{"compound": "Cd₅SeTe₄", "space_group": "R3m", "system": "(010) face, film thickness 9.3 Å", "method": "PBEsol", "electron affinity [eV]": 4.1}